Calculated properties

Formula	Space group	Case	Theory	Remark	Result
OSG network (SiCOH) of composition Si32C16O48H32 whose bridging units are 25% CH2	-	one H2O molecule, at one cell's bottleneck, in a ring of 9 Si, 3 C and 6 O atoms, centred 0.74 Å from the nearest atom of the undisturbed glass, closest contact H to H 1.85 Å	transition-state theory on r²SCAN+rVV10	not checked against measurements; the glass is a bond-switching model; may hold only below about 10^4 Pa; uncertain by an order of magnitude or more; a real film may be far more permeable	log10 permeability coefficient (mol m⁻¹ s⁻¹ Pa⁻¹) for that cell at 25 °C, dilute gas -22.8
NH2/NH-terminated a-Si3N4 (4.3 NH2 nm⁻², 4.3 NH nm⁻²)	-	N atom (bonded to 2 H and C, and to Si of the surface; donating an H bond to N) of intact adsorbed BuNH2, coverage 0.86 per nm²	HSE06 ΔSCF on r²SCAN+rVV10 geometries	not checked against measurements; one small patch, and a learned potential made the glass; the surface is metastable, as it has a lower form; a bond of the surface opens	core-level N 1s binding-energy shift (relative to N bonded to 2 H and C in gaseous BuNH2) 0.74 eV
H-terminated Ge(110) (one H per surface Ge atom)	-	etch step (*Ge)(*GeH)2GeH + HF(g) → (*Ge)(*GeH)GeHF + *GeH2 (HF breaking the Ge-Ge chain bond), 1.36 nm² cell	RPBE//r²SCAN+rVV10	r2SCAN+rVV10 missed its lab check on barriers	reaction barrier measured from the adsorbed initial state 2.04 eV; TS energy relative to isolated reactants 2.03 eV; reverse barrier height 1.02 eV
cubic boron nitride	-	Ga_{B} center	r2SCAN	-	nearest-neighbour Ga–N distance, charge state 0 1.79 Å; off-center displacement of Ga (charge state 0) 0.00 Å
B2 MgAg	Pm-3m, cubic	r2SCAN structure	LAK + Boltzmann transport with a constant mean free path	not checked against measurements	relative resistivity change in a transverse magnetic field (orbital effect, averaged over three axes, B times mean free path of 100 T nm) 0.45 %; relative resistivity change in a transverse magnetic field (orbital effect, averaged over three axes, B times mean free path of 1000 T nm) 16 %; three-axis-averaged longitudinal orbital magnetoresistance at Bλ = 100 T·nm 0.17 %; three-axis-averaged longitudinal orbital magnetoresistance at Bλ = 1000 T·nm 6.6 %
bare RuAl (110) substrate	-	surface Al atom (bonded to 6 Ru and 4 Al, and to N of the adsorbate; level with the adsorbate-free surface's top heavy atom) beside intact adsorbed pyrrole, coverage 1.00 per nm²	RPBE ΔSCF on r²SCAN+rVV10 geometries	its lab check passed, but had no case like this; its calibration, in a metal, may not carry over	Fermi-referenced Al 2p3/2 XPS binding energy calibrated to a single measured peak 72.32 eV
N_O defect in a-In-Ga-Zn-O with a cation ratio of In:Ga:Zn = 2:1:3	-	at an O site originally bonded to Zn at 1.85 Å, Zn at 2.10 Å, In at 2.15 Å, Fermi level at the conduction band minimum, against ½N2 and ½O2	HSE06 (relaxed in HSE06)	a learned potential made the glass; not checked against measurements, and a related check on crystals missed; one site in one model	formation energy of the defect in the +1 charge state 4.86 eV; formation energy of the defect in the 0 charge state 4.58 eV; formation energy of the defect in the -1 charge state 3.81 eV
clean Si0.75Ge0.25(001)-2×1	-	band of the Si-H stretch of SiH bonded to Ge and two Si (one mode per cell) at the reacting site after the step SiH4(g) → SiH3* + H* (at the two atoms of one dimer (bare Si and bare Si)), 2.4 nm² cell	r²SCAN+rVV10	not checked against measurements; this method's intensities are noisy on Si and Ge, and weak ones by twofold or more; the product may have lower forms	IR intensity per cell with the field normal to the surface 11 km/mol
gaseous Mo(OH)2	-	name: dihydroxomolybdenum	ωB97M-V//ωB97X-D3(BJ)	the singlet is spin-contaminated, so the true gap may differ much	singlet–quintet electronic energy gap, E(singlet) − E(quintet) 0.68 eV
gas-phase dissociation Al(OAc)3⁻ (rearranged) → Al(OAc)2 + OAc⁻	-	-	ωB97M-V//ωB97X-D3(BJ)	not checked against measurements; the ion is at best metastable	D(0 K) 2.38 eV
N at the Σ11 (113)[1-10] STGB in bcc Mo	-	one solute atom per 0.99 nm²	r2SCAN	not checked against measurements	free-surface segregation energy, ΔE_seg^FS, relative to interstitial solute in bulk Mo, for the lowest-energy site on either fracture surface (negative = segregation favored) -2.78 eV
the gas-phase oxidative addition RhCl(CO) + H2O → RhH(OH)Cl(CO)	-	-	CCSD(T)//ωB97X-D3(BJ)	the same calculation in ωB97M-V missed its lab check on activation energies; its basis overbinds saddles with such heavy atoms, so the barrier is probably too low	activation enthalpy at 298 K relative to the separated reactants on the triplet surface 141.9 kJ/mol